Relaxed structures from a DFT study of Nb at the Σ11 (113)[1-10] symmetric tilt grain boundary in fcc Rh

They can include metastable forms and reference structures, such as a clean host or a free molecule. Learned potentials proposed many of the starting structures, and made any amorphous part.

A periodic cell (NbRh167), relaxed in r2SCAN with the first 21 atoms held:
168
Lattice="9.4061 4.4566 0 0 8.9132 0 0 0 27.7499" pbc="T T T"
Rh 1.344 3.24 0
Rh 4.031 3.24 0
Rh 6.719 3.24 0
Rh 0 7.696 0
Rh 2.687 7.696 0
Rh 5.375 7.696 0
Rh 8.062 7.696 0
Rh 0 1.211 1.266
Rh 1.344 5.667 1.266
Rh 4.031 5.668 1.266
Rh 6.719 5.668 1.266
Rh 2.687 10.124 1.266
Rh 5.375 10.124 1.266
Rh 8.062 10.124 1.266
Rh 0 1.211 26.484
Rh 1.344 5.667 26.484
Rh 4.031 5.668 26.484
Rh 6.719 5.668 26.484
Rh 2.687 10.124 26.484
Rh 5.375 10.124 26.484
Rh 8.062 10.124 26.484
Rh 2.686 3.651 2.324
Rh 5.373 3.652 2.324
Rh 1.342 8.106 2.326
Rh 4.03 8.106 2.324
Rh 6.718 8.108 2.325
Rh 9.405 8.108 2.324
Rh 8.06 12.562 2.324
Rh 1.343 1.631 3.504
Rh 2.688 6.086 3.506
Rh 5.378 6.087 3.508
Rh 8.062 6.087 3.503
Rh 4.03 10.543 3.503
Rh 6.714 10.544 3.508
Rh 9.405 10.543 3.506
Rh 1.342 4.054 4.644
Rh 4.029 4.054 4.642
Rh 6.719 4.054 4.641
Rh 0 8.511 4.643
Rh 2.685 8.511 4.643
Rh 5.372 8.51 4.641
Rh 8.062 8.511 4.642
Rh 0 2.031 5.786
Rh 2.683 2.031 5.787
Rh 1.341 6.486 5.788
Rh 4.028 6.486 5.787
Rh 6.716 6.486 5.785
Rh 5.373 10.943 5.785
Rh 8.061 10.943 5.787
Rh 2.687 4.462 6.937
Rh 5.375 4.464 6.931
Rh 8.064 4.462 6.93
Rh 1.342 8.921 6.938
Rh 4.027 8.919 6.93
Rh 6.716 8.921 6.932
Rh 9.404 8.918 6.937
Rh 1.343 2.444 8.087
Rh 4.048 2.436 8.055
Rh 2.688 6.894 8.079
Rh 5.373 6.893 8.078
Rh 8.044 6.892 8.055
Rh 6.719 11.35 8.077
Rh 9.404 11.351 8.079
Rh 0.002 0.42 9.225
Rh 1.342 4.87 9.231
Rh 4.028 4.872 9.229
Rh 6.716 4.874 9.226
Rh 2.682 9.333 9.225
Rh 5.375 9.331 9.226
Rh 8.063 9.328 9.229
Rh 4.035 7.32 10.349
Rh 8.055 11.777 10.348
Rh 0.005 2.839 10.371
Rh 2.679 2.839 10.37
Rh 5.37 2.844 10.361
Rh 1.342 7.27 10.355
Rh 6.72 7.301 10.361
Rh 5.373 5.278 11.548
Rh 8.066 5.279 11.541
Rh 4.024 9.736 11.541
Rh 6.718 9.734 11.548
Rh 1.342 0.822 11.563
Rh 2.687 5.272 11.556
Rh 9.403 9.729 11.555
Rh 4.036 3.243 12.609
Rh 6.745 3.258 12.607
Rh 0 7.71 12.606
Rh 2.682 7.711 12.606
Rh 5.343 7.715 12.607
Rh 8.052 7.7 12.609
Nb 1.341 3.252 12.658
Rh 1.34 5.705 13.879
Rh 4.025 5.676 13.875
Rh 6.705 5.686 13.876
Rh 9.369 5.672 13.872
Rh 2.718 10.13 13.872
Rh 5.381 10.142 13.876
Rh 8.061 10.132 13.875
Rh 4.024 3.26 15.146
Rh 6.722 3.256 15.142
Rh 5.365 7.713 15.142
Rh 8.063 7.716 15.146
Rh 1.34 3.286 15.152
Rh 2.684 7.714 15.154
Rh 9.403 12.171 15.154
Rh 1.342 0.825 16.2
Rh 2.689 5.275 16.212
Rh 5.374 5.276 16.202
Rh 8.064 5.28 16.208
Rh 4.027 9.736 16.208
Rh 6.716 9.733 16.202
Rh 9.402 9.732 16.212
Rh 2.696 2.829 17.409
Rh 5.376 2.839 17.382
Rh 1.342 7.294 17.39
Rh 4.03 7.295 17.388
Rh 6.713 7.296 17.382
Rh 9.393 7.286 17.409
Rh 8.059 11.752 17.389
Rh 1.342 4.867 18.528
Rh 4.031 4.87 18.526
Rh 6.715 4.871 18.527
Rh 9.404 4.867 18.526
Rh 2.686 9.324 18.526
Rh 5.375 9.328 18.527
Rh 8.058 9.327 18.526
Rh 1.343 2.437 19.675
Rh 4.033 2.439 19.673
Rh 2.687 6.894 19.672
Rh 5.373 6.896 19.671
Rh 8.059 6.895 19.673
Rh 6.718 11.353 19.671
Rh 9.404 11.351 19.672
Rh 2.686 4.462 20.818
Rh 5.373 4.463 20.818
Rh 8.06 4.461 20.817
Rh 1.342 8.917 20.816
Rh 4.03 8.918 20.817
Rh 6.716 8.919 20.818
Rh 9.404 8.918 20.818
Rh 2.684 2.028 21.964
Rh 1.341 6.486 21.962
Rh 4.029 6.485 21.963
Rh 6.717 6.486 21.96
Rh 9.404 6.485 21.964
Rh 5.371 10.943 21.96
Rh 8.059 10.942 21.963
Rh 1.342 4.055 23.107
Rh 4.03 4.055 23.107
Rh 6.717 4.055 23.107
Rh 2.686 8.511 23.106
Rh 5.373 8.512 23.107
Rh 8.061 8.512 23.107
Rh 9.404 12.968 23.106
Rh 1.342 1.63 24.245
Rh 2.686 6.086 24.245
Rh 5.373 6.086 24.246
Rh 8.06 6.087 24.245
Rh 4.03 10.543 24.245
Rh 6.718 10.543 24.246
Rh 9.405 10.543 24.245
Rh 2.686 3.649 25.426
Rh 5.373 3.649 25.426
Rh 1.341 8.105 25.425
Rh 4.029 8.106 25.426
Rh 6.716 8.106 25.426
Rh 9.403 8.106 25.426
Rh 8.06 12.562 25.426

A periodic cell (NbRh167), relaxed in r2SCAN with the first 21 atoms held:
168
Lattice="9.4061 4.4566 0 0 8.9132 0 0 0 27.7499" pbc="T T T"
Rh 1.344 3.24 0
Rh 4.031 3.24 0
Rh 6.719 3.24 0
Rh 0 7.696 0
Rh 2.687 7.696 0
Rh 5.375 7.696 0
Rh 8.062 7.696 0
Rh 0 1.211 1.266
Rh 1.344 5.667 1.266
Rh 4.031 5.668 1.266
Rh 6.719 5.668 1.266
Rh 2.687 10.124 1.266
Rh 5.375 10.124 1.266
Rh 8.062 10.124 1.266
Rh 0 1.211 26.484
Rh 1.344 5.667 26.484
Rh 4.031 5.668 26.484
Rh 6.719 5.668 26.484
Rh 2.687 10.124 26.484
Rh 5.375 10.124 26.484
Rh 8.062 10.124 26.484
Rh 2.686 3.651 2.324
Rh 5.372 3.65 2.322
Rh 1.341 8.107 2.324
Rh 4.03 8.107 2.323
Rh 6.717 8.107 2.325
Rh 9.405 8.107 2.322
Rh 8.06 12.564 2.325
Rh 1.343 1.631 3.504
Rh 2.687 6.086 3.506
Rh 5.375 6.086 3.504
Rh 8.061 6.088 3.505
Rh 4.03 10.544 3.504
Rh 6.718 10.545 3.505
Rh 9.404 10.543 3.505
Rh 1.341 4.054 4.643
Rh 4.03 4.054 4.643
Rh 6.719 4.056 4.644
Rh -0.001 8.511 4.641
Rh 2.686 8.511 4.641
Rh 5.373 8.511 4.64
Rh 8.059 8.512 4.644
Rh 2.685 2.03 5.787
Rh 1.342 6.487 5.787
Rh 4.027 6.487 5.787
Rh 6.715 6.487 5.785
Rh 9.404 6.488 5.786
Rh 5.372 10.944 5.786
Rh 8.061 10.944 5.786
Rh 2.686 4.462 6.933
Rh 5.373 4.463 6.932
Rh 8.06 4.463 6.93
Rh 1.343 8.92 6.93
Rh 4.028 8.92 6.93
Rh 6.718 8.92 6.93
Rh 9.405 8.92 6.933
Rh 1.341 2.438 8.078
Rh 4.032 2.438 8.078
Rh -0.001 6.896 8.075
Rh 2.687 6.896 8.081
Rh 5.373 6.896 8.075
Rh 8.059 6.898 8.078
Rh 6.719 11.354 8.078
Rh 1.339 4.87 9.224
Rh 4.032 4.871 9.224
Rh 6.717 4.87 9.225
Rh 9.39 4.871 9.2
Rh 2.685 9.33 9.224
Rh 5.387 9.328 9.2
Rh 8.06 9.326 9.225
Rh 2.685 2.828 10.359
Rh 5.372 2.842 10.366
Rh 1.342 7.299 10.362
Rh 4.028 7.299 10.362
Rh 6.716 7.301 10.368
Rh 9.405 7.299 10.366
Rh 8.06 11.757 10.368
Rh 1.34 0.822 11.547
Rh 2.686 5.243 11.522
Rh 5.386 5.3 11.532
Rh 8.063 5.282 11.547
Rh 4.03 9.735 11.547
Rh 6.714 9.739 11.547
Rh 9.391 9.757 11.532
Rh 1.355 3.256 12.605
Rh 4.013 3.257 12.605
Rh 6.712 3.264 12.609
Rh 0.005 7.723 12.609
Rh 2.684 7.704 12.606
Rh 5.364 7.723 12.609
Rh 8.062 7.721 12.609
Rh 1.343 5.678 13.873
Rh 4.023 5.678 13.873
Rh 6.68 5.685 13.874
Rh 9.395 5.695 13.873
Nb 2.683 10.089 13.874
Rh 8.092 10.142 13.874
Rh 5.377 10.151 13.874
Rh 1.355 3.256 15.144
Rh 4.012 3.256 15.144
Rh 6.711 3.264 15.141
Rh 0.004 7.722 15.141
Rh 2.684 7.704 15.144
Rh 5.364 7.722 15.141
Rh 8.062 7.72 15.141
Rh 1.34 0.823 16.202
Rh 2.686 5.245 16.226
Rh 5.386 5.301 16.216
Rh 8.063 5.283 16.202
Rh 4.031 9.736 16.201
Rh 6.714 9.739 16.201
Rh 9.391 9.758 16.216
Rh 2.685 2.828 17.39
Rh 5.371 2.842 17.383
Rh 1.342 7.299 17.387
Rh 4.028 7.299 17.387
Rh 6.716 7.301 17.381
Rh 9.405 7.299 17.383
Rh 8.06 11.757 17.381
Rh 1.339 4.869 18.526
Rh 4.031 4.869 18.526
Rh 6.716 4.87 18.525
Rh 9.39 4.87 18.55
Rh 2.685 9.329 18.526
Rh 5.386 9.327 18.55
Rh 8.06 9.325 18.525
Rh 1.34 2.438 19.672
Rh 4.032 2.438 19.671
Rh 2.686 6.897 19.668
Rh 5.373 6.897 19.675
Rh 8.059 6.898 19.671
Rh 6.719 11.355 19.671
Rh 9.405 11.353 19.675
Rh 2.685 4.462 20.817
Rh 5.373 4.463 20.817
Rh 8.06 4.463 20.819
Rh 1.343 8.92 20.819
Rh 4.028 8.92 20.819
Rh 6.717 8.92 20.819
Rh 9.404 8.92 20.817
Rh 2.685 2.029 21.963
Rh 1.342 6.486 21.963
Rh 4.027 6.486 21.963
Rh 6.715 6.486 21.964
Rh 9.404 6.487 21.963
Rh 5.372 10.944 21.963
Rh 8.061 10.943 21.964
Rh 1.341 4.055 23.106
Rh 4.03 4.056 23.106
Rh 6.719 4.056 23.105
Rh 2.686 8.512 23.108
Rh 5.372 8.512 23.109
Rh 8.058 8.513 23.105
Rh 9.405 12.969 23.109
Rh 1.342 1.631 24.246
Rh 2.686 6.086 24.245
Rh 5.374 6.086 24.246
Rh 8.061 6.088 24.245
Rh 4.029 10.544 24.246
Rh 6.717 10.545 24.245
Rh 9.404 10.543 24.246
Rh 2.685 3.649 25.426
Rh 5.372 3.649 25.428
Rh 1.341 8.105 25.427
Rh 4.029 8.105 25.427
Rh 6.717 8.106 25.426
Rh 9.405 8.106 25.428
Rh 8.06 12.563 25.426

A periodic cell (NbRh167), relaxed in r2SCAN with the first 21 atoms held:
168
Lattice="9.4061 4.4566 0 0 8.9132 0 0 0 27.7499" pbc="T T T"
Rh 1.344 3.24 0
Rh 4.031 3.24 0
Rh 6.719 3.24 0
Rh 0 7.696 0
Rh 2.687 7.696 0
Rh 5.375 7.696 0
Rh 8.062 7.696 0
Rh 0 1.211 1.266
Rh 1.344 5.667 1.266
Rh 4.031 5.668 1.266
Rh 6.719 5.668 1.266
Rh 2.687 10.124 1.266
Rh 5.375 10.124 1.266
Rh 8.062 10.124 1.266
Rh 0 1.211 26.484
Rh 1.344 5.667 26.484
Rh 4.031 5.668 26.484
Rh 6.719 5.668 26.484
Rh 2.687 10.124 26.484
Rh 5.375 10.124 26.484
Rh 8.062 10.124 26.484
Rh 2.686 3.65 2.325
Rh 5.375 3.652 2.327
Rh 1.342 8.108 2.324
Rh 4.028 8.107 2.322
Rh 6.715 8.108 2.328
Rh 9.404 8.107 2.325
Rh 8.061 12.563 2.322
Rh 1.343 1.63 3.506
Rh 0 6.087 3.505
Rh 2.686 6.087 3.505
Rh 5.373 6.087 3.503
Rh 8.062 6.088 3.504
Rh 4.029 10.544 3.504
Rh 6.719 10.544 3.503
Rh 1.342 4.054 4.644
Rh 4.029 4.055 4.642
Rh 6.717 4.056 4.64
Rh 0 8.512 4.642
Rh 2.684 8.512 4.642
Rh 5.373 8.512 4.64
Rh 8.062 8.512 4.643
Rh 2.686 2.03 5.79
Rh 1.341 6.489 5.792
Rh 4.027 6.488 5.785
Rh 6.715 6.49 5.786
Rh 9.403 6.487 5.79
Rh 5.373 10.947 5.786
Rh 8.061 10.944 5.785
Rh 2.688 4.464 6.935
Rh 5.373 4.464 6.934
Rh 8.045 4.462 6.911
Rh 1.342 8.925 6.938
Rh 4.045 8.918 6.911
Rh 6.717 8.92 6.935
Rh 9.402 8.921 6.935
Rh 1.343 2.44 8.083
Rh 4.031 2.44 8.081
Rh 0 6.903 8.078
Rh 2.686 6.903 8.078
Rh 5.376 6.9 8.084
Rh 8.061 6.897 8.081
Rh 6.716 11.357 8.084
Rh 0 0.419 9.229
Rh 1.342 4.854 9.215
Rh 4.036 4.896 9.218
Rh 6.719 4.876 9.228
Rh 2.683 9.331 9.229
Rh 5.371 9.333 9.228
Rh 8.053 9.353 9.218
Rh 2.689 2.839 10.361
Rh 5.375 2.845 10.37
Rh 1.342 7.296 10.366
Rh 4.022 7.305 10.369
Rh 6.714 7.302 10.369
Rh 9.399 7.296 10.361
Rh 8.067 11.762 10.369
Rh 8.056 5.276 11.548
Rh 4.032 9.733 11.549
Nb 1.341 0.823 11.578
Rh 0.008 5.275 11.552
Rh 2.675 5.275 11.552
Rh 5.338 5.278 11.554
Rh 6.752 9.735 11.553
Rh 1.341 3.253 12.611
Rh 4.022 3.252 12.611
Rh 6.713 3.256 12.61
Rh 2.689 7.712 12.611
Rh 5.375 7.713 12.61
Rh 8.065 7.708 12.61
Rh 9.399 12.169 12.611
Rh 4.038 5.649 13.897
Rh 1.339 5.718 13.896
Rh 6.717 5.682 13.881
Rh 9.402 5.698 13.89
Rh 5.369 10.138 13.881
Rh 8.046 10.106 13.897
Rh 2.683 10.154 13.889
Rh 4.032 3.254 15.147
Rh 6.716 3.255 15.142
Rh 2.69 7.717 15.144
Rh 5.37 7.712 15.142
Rh 8.055 7.71 15.147
Rh 9.397 12.173 15.144
Rh 1.34 3.262 15.151
Rh 1.342 0.821 16.204
Rh 2.686 5.276 16.202
Rh 5.374 5.274 16.212
Rh 8.05 5.269 16.224
Rh 4.04 9.725 16.224
Rh 6.716 9.732 16.212
Rh 9.404 9.733 16.202
Rh 2.686 2.836 17.388
Rh 5.375 2.838 17.389
Rh 1.342 7.293 17.386
Rh 4.029 7.292 17.388
Rh 6.714 7.295 17.389
Rh 9.403 7.292 17.388
Rh 8.06 11.748 17.388
Rh 1.342 4.869 18.527
Rh 4.028 4.868 18.528
Rh 6.716 4.869 18.529
Rh 9.405 4.867 18.527
Rh 2.685 9.324 18.527
Rh 5.374 9.326 18.528
Rh 8.062 9.325 18.528
Rh 1.343 2.438 19.671
Rh 4.029 2.437 19.671
Rh 0 6.895 19.671
Rh 2.686 6.895 19.671
Rh 5.373 6.895 19.673
Rh 8.062 6.894 19.671
Rh 6.718 11.351 19.673
Rh 2.686 4.462 20.817
Rh 5.374 4.462 20.815
Rh 8.061 4.461 20.819
Rh 1.342 8.919 20.818
Rh 4.029 8.918 20.819
Rh 6.715 8.918 20.815
Rh 9.404 8.918 20.817
Rh 2.685 2.029 21.962
Rh 1.341 6.485 21.962
Rh 4.028 6.484 21.962
Rh 6.716 6.486 21.962
Rh 9.404 6.485 21.962
Rh 5.372 10.942 21.962
Rh 8.06 10.941 21.962
Rh 1.342 4.055 23.107
Rh 4.029 4.054 23.107
Rh 6.716 4.055 23.106
Rh 2.686 8.511 23.107
Rh 5.374 8.511 23.106
Rh 8.062 8.511 23.107
Rh 9.404 12.968 23.108
Rh 1.342 1.63 24.245
Rh 2.686 6.086 24.246
Rh 5.373 6.087 24.245
Rh 8.061 6.086 24.245
Rh 4.03 10.542 24.246
Rh 6.718 10.543 24.245
Rh 9.405 10.543 24.246
Rh 2.685 3.649 25.426
Rh 5.373 3.649 25.426
Rh 1.341 8.106 25.426
Rh 4.029 8.106 25.427
Rh 6.716 8.105 25.426
Rh 9.404 8.106 25.426
Rh 8.06 12.562 25.426

A periodic cell (NbRh167), relaxed in r2SCAN with the first 21 atoms held:
168
Lattice="9.4061 4.4566 0 0 8.9132 0 0 0 27.7499" pbc="T T T"
Rh 1.344 3.24 0
Rh 4.031 3.24 0
Rh 6.719 3.24 0
Rh 0 7.696 0
Rh 2.687 7.696 0
Rh 5.375 7.696 0
Rh 8.062 7.696 0
Rh 0 1.211 1.266
Rh 1.344 5.667 1.266
Rh 4.031 5.668 1.266
Rh 6.719 5.668 1.266
Rh 2.687 10.124 1.266
Rh 5.375 10.124 1.266
Rh 8.062 10.124 1.266
Rh 0 1.211 26.484
Rh 1.344 5.667 26.484
Rh 4.031 5.668 26.484
Rh 6.719 5.668 26.484
Rh 2.687 10.124 26.484
Rh 5.375 10.124 26.484
Rh 8.062 10.124 26.484
Rh 2.686 3.65 2.324
Rh -0.001 3.65 2.324
Rh 5.373 3.65 2.324
Rh 1.343 8.106 2.324
Rh 4.029 8.106 2.324
Rh 6.716 8.106 2.322
Rh 8.062 12.562 2.322
Rh 1.344 1.63 3.503
Rh 0 6.085 3.505
Rh 2.687 6.085 3.506
Rh 5.374 6.085 3.505
Rh 8.062 6.086 3.503
Rh 4.03 10.543 3.503
Rh 6.718 10.543 3.503
Rh 1.343 4.052 4.645
Rh 4.031 4.052 4.645
Rh 6.719 4.054 4.642
Rh 0.002 8.509 4.641
Rh 2.687 8.51 4.648
Rh 5.372 8.509 4.641
Rh 8.06 8.511 4.642
Rh 2.686 2.032 5.789
Rh 1.341 6.484 5.79
Rh 4.031 6.484 5.79
Rh 6.716 6.483 5.788
Rh 9.392 6.483 5.765
Rh 5.386 10.94 5.765
Rh 8.062 10.939 5.788
Rh 0 4.463 6.938
Rh 2.688 4.456 6.939
Rh 5.375 4.463 6.939
Rh 8.061 4.465 6.937
Rh 1.347 8.923 6.936
Rh 4.028 8.923 6.936
Rh 6.719 8.921 6.937
Rh 1.342 2.435 8.084
Rh 4.034 2.435 8.085
Rh 2.688 6.866 8.07
Rh 5.384 6.919 8.07
Rh 8.063 6.896 8.079
Rh 6.719 11.353 8.079
Rh 9.398 11.376 8.07
Rh 0.005 0.418 9.231
Rh 1.346 4.865 9.233
Rh 4.028 4.865 9.233
Rh 6.72 4.871 9.229
Rh 2.687 9.326 9.237
Rh 5.37 9.332 9.231
Rh 8.061 9.328 9.229
Nb 2.688 2.841 10.39
Rh 5.376 2.835 10.367
Rh 1.351 7.292 10.373
Rh 4.024 7.292 10.373
Rh 6.685 7.29 10.368
Rh 9.404 7.291 10.366
Rh 8.095 11.747 10.368
Rh 0.002 5.26 11.547
Rh 5.373 5.26 11.547
Rh 1.344 0.819 11.56
Rh 2.688 5.272 11.561
Rh 8.064 5.263 11.55
Rh 4.032 9.732 11.56
Rh 6.717 9.72 11.55
Rh 6.727 3.243 12.608
Rh 1.314 3.262 12.626
Rh 4.06 3.262 12.626
Rh 2.687 7.739 12.633
Rh 5.38 7.677 12.625
Rh 8.052 7.7 12.609
Rh 9.399 12.134 12.625
Rh 1.343 5.674 13.883
Rh 4.028 5.674 13.884
Rh 6.713 5.674 13.878
Rh 9.399 5.676 13.883
Rh 2.685 10.14 13.874
Rh 5.377 10.132 13.883
Rh 8.064 10.131 13.878
Rh 6.716 3.248 15.147
Rh 8.062 7.705 15.147
Rh 1.349 3.243 15.167
Rh 4.023 3.242 15.167
Rh 2.686 7.7 15.154
Rh 5.374 7.707 15.152
Rh 9.404 12.163 15.152
Rh 1.342 0.809 16.209
Rh 2.688 5.266 16.209
Rh 5.376 5.266 16.209
Rh 8.06 5.266 16.206
Rh 4.033 9.723 16.209
Rh 6.721 9.722 16.206
Rh 9.405 9.722 16.209
Rh 2.687 2.828 17.403
Rh 5.377 2.829 17.39
Rh 1.343 7.286 17.389
Rh 4.031 7.286 17.389
Rh 6.719 7.286 17.39
Rh 9.403 7.285 17.39
Rh 8.061 11.742 17.39
Rh 1.342 4.863 18.53
Rh 4.032 4.863 18.53
Rh 6.718 4.861 18.529
Rh 9.405 4.861 18.528
Rh 2.687 9.316 18.529
Rh 5.375 9.318 18.528
Rh 8.062 9.318 18.529
Rh 1.344 2.431 19.671
Rh 4.031 2.431 19.672
Rh -0.001 6.888 19.673
Rh 2.688 6.889 19.673
Rh 5.376 6.888 19.673
Rh 8.062 6.888 19.674
Rh 6.719 11.345 19.674
Rh -0.001 4.456 20.818
Rh 2.687 4.456 20.819
Rh 5.374 4.456 20.818
Rh 8.062 4.456 20.818
Rh 1.343 8.913 20.818
Rh 4.031 8.913 20.818
Rh 6.718 8.913 20.818
Rh 2.686 2.024 21.964
Rh 1.342 6.481 21.963
Rh 4.03 6.481 21.963
Rh 6.717 6.48 21.964
Rh 9.404 6.481 21.964
Rh 5.374 10.937 21.964
Rh 8.061 10.937 21.964
Rh 1.343 4.051 23.107
Rh 4.03 4.051 23.107
Rh 6.718 4.051 23.108
Rh 2.687 8.508 23.107
Rh 5.374 8.508 23.107
Rh 8.062 8.508 23.108
Rh 9.405 12.964 23.107
Rh 1.343 1.627 24.246
Rh -0.001 6.084 24.246
Rh 2.687 6.084 24.246
Rh 5.374 6.084 24.246
Rh 8.061 6.084 24.246
Rh 4.03 10.54 24.246
Rh 6.718 10.541 24.246
Rh 2.686 3.647 25.427
Rh 5.373 3.648 25.427
Rh 1.342 8.105 25.426
Rh 4.029 8.105 25.426
Rh 6.716 8.105 25.427
Rh 9.404 8.104 25.427
Rh 8.061 12.561 25.427

A slab (NbRh167), relaxed in r2SCAN with the first 21 atoms held:
168
Lattice="9.4061 4.4566 0 0 8.9132 0 0 0 39.15" pbc="T T F"
Rh 1.341 5.662 18.885
Rh 4.028 5.662 18.885
Rh 6.716 5.662 18.885
Rh 9.403 5.662 18.885
Rh 2.685 10.119 18.885
Rh 5.372 10.119 18.885
Rh 8.059 10.119 18.885
Rh 1.341 3.236 20.149
Rh 4.028 3.236 20.149
Rh 6.716 3.236 20.149
Rh 2.685 7.693 20.149
Rh 5.372 7.693 20.149
Rh 8.059 7.693 20.149
Rh 9.403 12.149 20.149
Rh 1.341 5.663 21.413
Rh 4.028 5.664 21.413
Rh 6.716 5.664 21.413
Rh 9.403 5.664 21.413
Rh 2.685 10.12 21.413
Rh 5.372 10.12 21.413
Rh 8.059 10.12 21.413
Rh 1.338 5.641 6.415
Rh 9.394 5.702 6.419
Rh 2.692 10.158 6.419
Rh 4.008 5.682 6.462
Rh 6.693 5.712 6.47
Rh 8.075 10.138 6.462
Rh 5.391 10.169 6.47
Nb 1.34 3.242 7.356
Rh 4.034 3.246 7.446
Rh 6.758 3.25 7.439
Rh 5.329 7.706 7.438
Rh 8.052 7.702 7.446
Rh 0.002 7.695 7.489
Rh 2.678 7.694 7.489
Rh 1.34 0.784 8.625
Rh 5.374 5.247 8.639
Rh 2.685 5.256 8.645
Rh 8.071 5.256 8.624
Rh 4.015 9.714 8.624
Rh 6.712 9.703 8.639
Rh 9.402 9.714 8.645
Rh 0.01 2.845 9.742
Rh 2.67 2.844 9.743
Rh 5.365 2.832 9.78
Rh 1.34 7.287 9.797
Rh 4.037 7.307 9.79
Rh 6.72 7.288 9.78
Rh 8.049 11.763 9.79
Rh 1.34 4.868 10.902
Rh 4.027 4.86 10.909
Rh 6.715 4.865 10.907
Rh 9.402 4.875 10.909
Rh 2.686 9.331 10.909
Rh 5.373 9.321 10.907
Rh 8.061 9.316 10.91
Rh 1.34 2.44 12.036
Rh 4.043 2.43 12.075
Rh 2.687 6.888 12.055
Rh 5.369 6.888 12.057
Rh 8.042 6.887 12.075
Rh 6.716 11.344 12.057
Rh 9.399 11.345 12.054
Rh 2.684 4.456 13.213
Rh 5.373 4.458 13.216
Rh 8.061 4.457 13.217
Rh 1.34 8.918 13.21
Rh 4.024 8.914 13.216
Rh 6.712 8.915 13.216
Rh 9.401 8.912 13.213
Rh 2.68 2.026 14.349
Rh 9.404 6.483 14.349
Rh 1.339 6.482 14.352
Rh 4.027 6.481 14.353
Rh 6.715 6.482 14.356
Rh 5.37 10.938 14.357
Rh 8.058 10.938 14.353
Rh 1.34 4.048 15.502
Rh 4.027 4.048 15.504
Rh 6.717 4.048 15.506
Rh 2.682 8.505 15.503
Rh 5.369 8.504 15.507
Rh 8.059 8.505 15.505
Rh 9.404 12.962 15.503
Rh 1.34 1.624 16.643
Rh 2.685 6.079 16.641
Rh 5.375 6.081 16.639
Rh 8.06 6.08 16.643
Rh 4.026 10.536 16.643
Rh 6.711 10.537 16.639
Rh 9.401 10.536 16.641
Rh 2.683 3.644 17.821
Rh 5.37 3.645 17.822
Rh 1.34 8.1 17.82
Rh 4.028 8.099 17.822
Rh 6.716 8.101 17.822
Rh 9.403 8.101 17.822
Rh 8.059 12.556 17.822
Rh 2.683 3.645 22.473
Rh 5.371 3.645 22.473
Rh 1.34 8.102 22.473
Rh 4.027 8.102 22.473
Rh 6.715 8.102 22.473
Rh 9.402 8.102 22.473
Rh 8.058 12.559 22.473
Rh 1.34 1.626 23.655
Rh 2.683 6.083 23.655
Rh 5.371 6.082 23.655
Rh 8.058 6.083 23.656
Rh 4.027 10.54 23.656
Rh 6.715 10.539 23.655
Rh 9.402 10.539 23.655
Rh 1.34 4.052 24.798
Rh 4.027 4.052 24.798
Rh 6.715 4.052 24.797
Rh 2.683 8.509 24.797
Rh 5.371 8.509 24.797
Rh 8.059 8.509 24.798
Rh 9.402 12.966 24.797
Rh 2.683 2.028 25.936
Rh 1.339 6.485 25.936
Rh 4.027 6.485 25.936
Rh 6.714 6.485 25.936
Rh 9.402 6.485 25.936
Rh 5.37 10.941 25.936
Rh 8.058 10.941 25.935
Rh 2.683 4.46 27.097
Rh 5.371 4.46 27.097
Rh 8.058 4.46 27.097
Rh 1.339 8.917 27.097
Rh 4.027 8.917 27.097
Rh 6.714 8.917 27.097
Rh 9.402 8.917 27.097
Rh 1.34 2.436 28.241
Rh 4.028 2.436 28.241
Rh 2.684 6.892 28.241
Rh 5.372 6.892 28.241
Rh 8.059 6.892 28.241
Rh 6.715 11.349 28.241
Rh 9.403 11.349 28.241
Rh 1.34 4.864 29.371
Rh 4.028 4.864 29.371
Rh 6.715 4.864 29.371
Rh 9.402 4.864 29.371
Rh 2.684 9.32 29.371
Rh 5.371 9.32 29.371
Rh 8.059 9.32 29.371
Rh 2.684 2.819 30.505
Rh 5.371 2.819 30.505
Rh 1.34 7.275 30.505
Rh 4.028 7.275 30.505
Rh 6.715 7.275 30.505
Rh 9.402 7.276 30.505
Rh 8.059 11.732 30.505
Rh 1.341 0.826 31.71
Rh 2.685 5.283 31.71
Rh 5.372 5.282 31.71
Rh 8.06 5.282 31.71
Rh 4.029 9.739 31.71
Rh 6.716 9.739 31.71
Rh 9.403 9.739 31.71
Rh 1.339 3.272 32.673
Rh 4.027 3.272 32.673
Rh 6.714 3.272 32.673
Rh 2.683 7.729 32.673
Rh 5.37 7.729 32.673
Rh 8.058 7.729 32.673
Rh 9.402 12.186 32.673
